Simulation summary

Compound; System; Method; Remark; O 1s binding energy shift in the initial-state approximation, relative to the O mean in the pristine film [eV]; Initial-state O 1s core-level shift (CLS) from the same atom's binding energy in the pristine structure [eV]
amorphous ternary oxide containing indium and gallium in a mole ratio of 1 to 2; "O atom (bonded to 2 In and 2 Ga; 2.78 Å from the defect) at interstitial H (charge -1; as H on metal; nearest metals Ga at 1.8 Å, In at 2.0 Å, In at 2.7 Å, Ga at 3.2 Å and In at 3.4 Å)"; r²SCAN; "not checked against measurements; a learned potential made the glass; usually not the lowest form at this charge; without the cell's charged background, about 0.2 eV higher per unit of positive charge; with the core hole its sign may differ"; 0.67; 0.03
amorphous ternary oxide containing indium and gallium in a mole ratio of 2 to 1; "O atom (bonded to 3 In; 3.80 Å from the defect) at two interstitial H from a split H2 (charge 0; as one H on metal and a hydroxyl; the metals nearest to either H are In at 1.7 Å, Ga at 2.5 Å, In at 2.7 Å, In at 2.8 Å and In at 3.0 Å)"; r²SCAN; "not checked against measurements; a learned potential made the glass; with the core hole its sign may differ"; -0.33; 0.07
amorphous ternary oxide containing gallium and zinc in a mole ratio of 2 to 1; "O atom (bonded to 2 Ga and 1 Zn; 2.85 Å from the defect) at interstitial H (charge -1; as a hydroxyl; nearest metals Ga at 2.4 Å, Zn at 2.6 Å, Zn at 2.7 Å, Zn at 3.1 Å and Ga at 3.2 Å)"; r²SCAN; "not checked against measurements; a learned potential made the glass; metals trap two of the electrons; without the cell's charged background, about 0.2 eV higher per unit of positive charge; with the core hole its sign may differ"; 0.03; 0.03
amorphous oxide with a metal composition of In:Ga:Zn = 2:1:2; "O atom (bonded to 3 In and 1 Ga; 2.49 Å from the defect) at an O vacancy (charge 0; the missing O was bonded to 2 In and 1 Ga; nearest metals In at 1.5 Å, In at 2.0 Å, Ga at 2.1 Å, Ga at 3.2 Å and Zn at 3.4 Å)"; r²SCAN; "not checked against measurements; a learned potential made the glass; with the core hole its sign may differ"; 0.06; 0.38
amorphous In-Ga-Zn oxide (In:Ga:Zn = 1:3:2); "O atom (bonded to 1 In, 1 Ga and 1 Zn; 3.60 Å from the defect) at interstitial H (charge +1; as a hydroxyl; nearest metals Zn at 2.3 Å, In at 2.6 Å, Ga at 2.8 Å, Zn at 2.9 Å and Ga at 2.9 Å)"; r²SCAN; "not checked against measurements; a learned potential made the glass; includes a lasting rearrangement of the glass; without the cell's charged background, about 0.2 eV higher per unit of positive charge; with the core hole its sign may differ"; -0.36; -0.17
amorphous ternary oxide containing indium and zinc in a mole ratio of 5 to 1; "O atom (bonded to 4 In; 3.90 Å from the defect) at interstitial H (charge -1; as a hydroxyl; nearest metals In at 2.7 Å, In at 2.7 Å, In at 2.9 Å, In at 3.3 Å and In at 3.3 Å)"; r²SCAN; "not checked against measurements; a learned potential made the glass; metals trap two of the electrons, and in HSE06 such forms are almost never as stable as charge +1; includes a lasting rearrangement of the glass; without the cell's charged background, about 0.2 eV higher per unit of positive charge; with the core hole its sign may differ"; 0.17; 0.08
am-InGaZnO₄; "O atom (bonded to 2 Ga and 3 Zn; to 2 Ga and 2 Zn without the defect; 3.16 Å from the defect) at an O vacancy with one H 2.7 Å away (charge -1; as H on metal; the missing O was bonded to 1 In and 3 Zn; the metals nearest to the vacant site are In at 1.4 Å, Zn at 2.2 Å, Zn at 2.4 Å, Zn at 3.0 Å and In at 3.2 Å)"; r²SCAN; "not checked against measurements; a learned potential made the glass; metals trap two of the electrons, and in HSE06 such forms are almost never as stable as charge +1; includes a lasting rearrangement of the glass; without the cell's charged background, about 0.2 eV higher per unit of positive charge; with the core hole its sign may differ"; 0.11; 0.40
amorphous In-Ga-Zn oxide (In:Ga:Zn = 1:4:1); "O atom (bonded to 3 Ga; 2.37 Å from the defect) at an O vacancy holding two H (charge 0; as two H on metals; the missing O was bonded to 2 Ga and 1 Zn; nearest metals Ga at 1.8 Å, Ga at 2.4 Å, Zn at 2.6 Å, Ga at 3.0 Å and Ga at 3.6 Å)"; r²SCAN; "not checked against measurements; a learned potential made the glass; includes a lasting rearrangement of the glass; with the core hole its sign may differ"; 0.62; 0.14